{"compound": "low quartz (SiO2)", "system": "Zr–O complex (Zr_Si–O_i), in its lowest form at each charge", "method": "r²SCAN", "remark": "not checked against measurements", "relaxation volume in charge state 0 [Å³]": 31.1, "slope of the defect formation energy versus biaxial strain in the (001) plane (tensile positive) for charge state 0 [meV/%]": -108, "minimum ∂E_form/∂ε over orientations, uniaxial tension along [100] with lateral relaxation, charge state 0 [meV/%]": -68, "highest slope of formation energy vs. tensile strain among defect orientations, uniaxial stress along [100], charge 0 [meV/%]": -20}
{"compound": "rutile SnO2", "space_group": "P4_2/mnm", "system": "Y incorporated on the Sn sublattice (Y_Sn), charge 0, spin 1/2, about Cs symmetry, nucleus: Sn with 6 O at 1.99 to 2.15 Å, 2.15 Å from the atom with the most spin", "method": "DD-PBE0 on HSE06 geometries", "spin-up minus spin-down electron count in the atom's Voronoi cell [electrons]": -0.006}
{"compound": "initial complex formed between Ga(C2H5)2Cl and HCl in the gas phase before protolytic cleavage to Ga(C2H5)Cl2 and C2H6", "system": "singlet", "method": "ωB97X-D3(BJ)", "entropy with respect to the infinitely separated reactants (298 K, 1 bar) [J/(mol K)]": -128.1, "net charge of the first reactant fragment from Hirshfeld population analysis [e]": -0.13}
{"compound": "clean Au(111)", "system": "band of the symmetric N-C stretch of CH3 bonded to N (one mode per cell) at the reacting site after the step SiMe3(NMe2) → SiMe3* + NMe2*, 1.2 nm² cell", "method": "rev-vdW-DF2", "remark": "not checked against measurements; the real surface's full reconstruction is left out; the product may have lower forms", "IR intensity per cell with the field normal to the surface [km/mol]": 13}
{"compound": "bare anatase TiO2(101)", "system": "N atom (bonded to H and 2 C, and to Ti of the surface) of intact adsorbed HNMe2, coverage 0.86 per nm²", "method": "r2SCAN+rVV10", "internuclear distance of the nitrogen-hydrogen bond [angstrom]": 1.02, "internuclear distance of the nitrogen-carbon bond [angstrom]": 1.47, "adsorbate–surface N–Ti bond length [angstrom]": 2.29, "Δz above the uppermost heavy atom of the adsorbate-free surface [angstrom]": 1.4}
{"compound": "amorphous Ga-Zn mixed oxide with a molar Ga-to-Zn ratio of 2:1", "system": "Zn atom (bonded to 5 O; 2.59 Å from the defect) at interstitial H (charge +1; as a hydroxyl; nearest metals Ga at 2.3 Å, Zn at 2.4 Å, Ga at 2.5 Å, Ga at 2.5 Å and Zn at 2.6 Å)", "method": "LAK on r2SCAN geometries", "remark": "such values missed their lab check; a learned potential made the glass", "nuclear quadrupole coupling constant C_Q of ⁶⁷Zn [MHz]": 26.7}
{"compound": "Ti(C6H6)2/C54-TiSi2(131) (Si/Ti-terminated, axis convention a < b < c)", "method": "r2SCAN+rVV10//rev-vdW-DF2", "remark": "the same calculation in rev-vdW-DF2 missed its lab check", "adsorption energy (negative values indicate binding) [eV]": -1.49, "formation energy (reference species: Ti(s), CH4(g), H2(g)) [eV]": 12.83}
{"compound": "chromium at the Σ11 (113)[1-10] symmetric tilt boundary of body-centered cubic Mo", "system": "substituting on the most compressed Mo site, one solute atom per 0.99 nm²", "method": "r²SCAN", "remark": "this method missed its lab check", "E_seg vs. substitutional solute in bulk Mo (E_seg < 0: segregation favored) [eV]": -0.78}
{"compound": "low-density non-crystalline InGaZnO4 (mass density 4.75 g/cm³)", "system": "O atom (neighbours Ga at 1.86 Å (which has 4 O), In at 2.09 Å (5 O), In at 2.21 Å (6 O)), defect-free, quenched sample 8, 1 eV broadening, energy scale calibrated to ZnO's measured peak", "method": "LAK with a full core hole on r2SCAN geometries", "remark": "such values missed their lab check; a learned potential made the glass", "O K-edge XANES onset energy at σ = 0.25 Mb [eV]": 531.40, "center of gravity of the O K-edge absorption from 528 to 548 eV [eV]": 538.13, "energy position of peak 1 of 2 in the O K-edge X-ray absorption near-edge structure [eV]": 534.3, "energy position of oxygen K-edge XANES peak 2 of 2 [eV]": 538.3}
{"compound": "amorphous Ga-Zn mixed oxide with a molar Ga-to-Zn ratio of 1:5", "system": "O atom (neighbours Ga at 1.89 Å (which has 4 O), Zn at 1.97 Å (3 O), Zn at 2.06 Å (4 O), Zn at 2.28 Å (5 O); 2.22 Å from the defect) at an O vacancy (charge +2; the missing O was bonded to 4 Zn; nearest metals Zn at 2.1 Å, Zn at 2.4 Å, Zn at 2.6 Å, Zn at 3.0 Å and Ga at 3.2 Å), 1 eV broadening, energy scale calibrated to ZnO's measured peak", "method": "LAK with a full core hole on r2SCAN geometries", "remark": "not checked against measurements; a learned potential made the glass; includes a lasting rearrangement of the glass", "cross section at the 1st of 5 maxima in the O K-edge NEXAFS spectrum [Mb]": 1.14, "maximum cross-section σ_max of O K-edge absorption peak 2 of 5 [Mb]": 1.05, "O K-edge NEXAFS cross section at the 3rd of 5 maxima [Mb]": 0.76, "photoabsorption cross-section σ at O K-edge peak 4 of 5 [Mb]": 0.42, "photoabsorption cross-section σ at O K-edge peak 5 of 5 [Mb]": 0.46}
{"compound": "HfZrO4", "space_group": "Cmmm", "system": "Pt incorporated on the Hf sublattice (Pt_Hf)", "method": "r²SCAN", "remark": "the spin is unsure", "Pt local moment for q = +2 (PAW sphere) [Bohr magnetons]": 0.66, "Pt local moment for q = +1 (PAW sphere) [Bohr magnetons]": 0.39, "Pt local moment for q = -1 (PAW sphere) [Bohr magnetons]": 0.63}
{"compound": "WC", "space_group": "P-6m2", "system": "F interstitial (F_i), most stable site, F next to 3 W and 6 C", "method": "r²SCAN", "lowest of the three local vibrational mode energies of F (host atoms fixed) [meV]": 44, "energy quantum of the second-highest of the three localised fluorine vibrations with the host held fixed [meV]": 102, "highest vibrational mode energy ħω of F (host atoms fixed) [meV]": 102}
{"compound": "dissociation of adsorbed CH3N(CH3)CHC(CH2)O into adsorbed CH3N(CH2)CHC(CH2)O and H on Ni/Si-terminated NiSi(010) (b < a < c setting)", "method": "harmonic transition-state theory on rev-vdW-DF2", "remark": "this method missed its lab check on barriers", "log10 of the forward rate constant in s⁻¹ at 200 °C": 2.0, "log10 of the forward rate constant in s⁻¹ at 300 °C": 4.1, "log10 of the forward rate constant in s⁻¹ at 400 °C": 5.5, "log10 of the site-normalized backward rate constant in s⁻¹ at unit coverages, 300 °C": -0.1}
{"compound": "Ru(0001) with 1 ML of H in fcc sites", "system": "Si atom (in a molecule with no bond to the surface; bonded to N and 3 C) of intact adsorbed SiMe3(NEt2), coverage 0.99 per nm²", "method": "r2SCAN ΔSCF on r2SCAN+rVV10 geometries", "remark": "its lab check passed, but had no case like this; at best metastable, as a reacted form is lower; the hole is probably overscreened in this small cell", "binding energy of the Si 2p3/2 photoemission line (zero at the Fermi level, calibrated using one measured line) [eV]": 100.10}
{"compound": "Si(100)-(2×1), with one NH2 and one H on each dimer, and every NH2 on the same side of the row", "system": "Si atom (in SiH3; bonded to 3 H, and to Si of the surface) of reacted Si2H6 (split into H5NSi (with NH2 from the slab, with no bond to the surface) and SiH3 (on Si)), coverage 0.85 per nm²", "method": "PBEsol ΔSCF on r2SCAN+rVV10 geometries", "remark": "not checked against measurements; other products may be lower", "Si 2p3/2 BE shift (reference: Si attached to Si and 3 H in Si2H6 vapor) [eV]": -2.40}
{"compound": "substitutional Ga on the Ru site in amorphous Ru72B28", "system": "mean over sites", "method": "r²SCAN", "remark": "not checked against measurements; a learned potential made the glass", "substitutional formation energy referenced to bulk Ga and bulk Ru [eV]": -0.41}
{"compound": "hydroxylated monoclinic HfO2(-111), with 2.3 terminal OH, 2.3 bridging OH and 2.3 H2O per nm²", "system": "reaction O-H* + Ti(OiPr)4 → O-Ti(OiPr)3* + iPrOH (first ligand exchange), 1.31 nm² cell", "method": "r2SCAN+rVV10", "remark": "this method missed its lab check on barriers; a higher saddle may lie on the way; includes a rearrangement after desorption", "overall reaction barrier, maximum energy rise from any state to a subsequent state, including product desorption [eV]": 0.72}
{"compound": "Cu", "space_group": "Fm-3m", "system": "Ni-S pair (Ni on Cu's site and S on Cu's site), 108-site supercell, 2.21 Å apart, on lattice sites 2.53 Å apart, sharing 4 host neighbours", "method": "RPBE on rescaled r2SCAN geometries", "remark": "the same calculation in r2SCAN missed its lab check on indium's pairs in Cu and Ag", "binding energy (positive for attraction) [eV]": 0.118}
{"compound": "Cr adatom at a close-packed W(110) step", "method": "RPBE", "remark": "the same calculation in r2SCAN+rVV10 missed its lab check on barriers; functionals disagree on its spin", "Ed on the upper terrace (hop mechanism) [eV]": 0.450, "Ed for hopping along the lower side of the step edge [eV]": 0.398, "downhill hopping barrier across the step, from the upper edge [eV]": 0.783, "Ehrlich–Schwoebel barrier for hopping (step-descent saddle energy minus terrace saddle energy) [eV]": 0.551}
{"compound": "Hf", "space_group": "P6_3/mmc", "system": "in shear on (10-10) along [-12-10], other stresses relaxed", "method": "r²SCAN", "remark": "not checked against measurements", "engineering shear strain at peak shear stress [%]": 11.2}
{"compound": "bare Ta(110)", "system": "ordered monolayer of the thiol C11H24OS (R-SH → RS* + ½ H2, R = 11-hydroxyundecyl), 5.21 molecules per nm², 2 per cell", "method": "optB88-vdW on rev-vdW-DF2 geometries", "remark": "not checked against measurements; noisy by about 0.05 eV", "surface work function prior to functionalisation [eV]": 4.99}
{"compound": "MgZnSe2", "space_group": "P-4m2", "system": "P interstitial (P_i), an ordered alloy", "method": "DD-RSH-CAM", "remark": "a lower state may be missing; a charge may not be stable; this method missed its lab check", "donor level (0/1+) above Ev [eV]": 1.97, "donor ionization energy (0/1+) [eV]": 1.78, "acceptor ionization energy (1-/0) [eV]": 2.14, "acceptor level (1-/0) below Ec [eV]": 1.62}
{"compound": "V2AlC", "space_group": "P6_3/mmc", "system": "Cr diffusing by the vacancy mechanism, on Al's site, paired with a vacancy of Al", "method": "RPBE on r2SCAN geometries", "μ(Cr) in the lowest-energy state [Bohr magnetons]": 2.25}
{"compound": "the reaction Ti(CH3)Cl3* → Ti(CH2)Cl3* + H* on Si/Ti-terminated Ti5Si3(0001)", "method": "rev-vdW-DF2", "remark": "the program warned about an electronic state; it probably has a faster way to split", "C-H bond length in the transition state (breaking bond) [angstrom]": 1.56, "magnitude of the TS imaginary frequency with the slab atoms held fixed [cm^-1]": 917, "net Bader charge of the adsorbate at the transition state [e]": -1.66, "ZPVE correction to the forward barrier height [eV]": -0.19}